Computed values

RPBE predicts that iron at the coincidence-lattice interface of molybdenum (110) with the titanium-terminated (111) face of TiN (one solute atom per 0.98 nm², matched at 14:13 surface cells, rotated by 0.8°, TiN strained by 0.2% and -2.7%) (remark: the same calculation in r2SCAN missed its lab check; an idealized interface, with no sites tried inside the TiN) has a Rice-Wang change in the work of separation per solute atom (negative if embrittling) (solute on the TiN fracture surface) of 0.33 eV.

RPBE gives Zr occupying Al sites at the (211) twin boundary of θ-CuAl2 (one solute atom per 0.74 nm²) (remark: not checked against measurements) a Rice-Wang change in the work of separation per solute atom (negative if embrittling) (solute at its most stable site on either fracture surface) of 0.32 eV.

PBEsol predicts that Mo_Sc at the Σ11 (113)[1-10] symmetric tilt boundary in L1_2-ordered Al3Sc (one solute atom per 1.11 nm²) (remark: not checked against measurements) has a Rice-Wang change in the work of separation per solute atom (negative if embrittling) (solute at its most stable site on either fracture surface) of 0.20 eV.

r²SCAN gives P substituting for Cu at the metastable form of the coincidence interface of Al-terminated θ-CuAl2(001) with Ta-terminated WC-type TaN(0001) (one solute atom per 1.08 nm², matched at 3:15 surface cells, rotated by 15°, TaN strained by 0.1% and -3.7%) (remark: this method missed its lab check; an idealized interface, with no sites tried inside the TaN; the clean interface may be only metastable; the fracture surfaces are metastable; a lower, rearranged form isn't counted; the host has moments that may be an artifact; the conductor would break within itself first) a Rice-Wang change in the work of separation per solute atom (negative if embrittling) (solute on the CuAl2 fracture surface) of -0.43 eV and a change in the work of separation per area (solute on the CuAl2 fracture surface) of -0.06 J/m².

PBEsol gives Ar at the Σ5 (001) twist grain boundary in bcc Mo (one solute atom per 0.99 nm²) (remark: only its sign in r2SCAN was checked against measurements) a Rice-Wang change in the work of separation per solute atom (negative if embrittling) (solute at its most stable site on either fracture surface) of -6.65 eV.

r²SCAN predicts that Cu at the Ir(111)/TiN(001) coincidence interface (one solute atom per 1.02 nm², matched at 16:11 surface cells, rotated by 4.3°, TiN strained by 3.6% and 0.3%) (remark: this method missed its lab check; an idealized interface, with no sites tried inside the TiN; may not be fully relaxed) has a Rice-Wang change in the work of separation per solute atom (negative if embrittling) (solute on the TiN fracture surface) of 2.05 eV and a change in the work of separation per area (solute on the TiN fracture surface) of 0.32 J/m².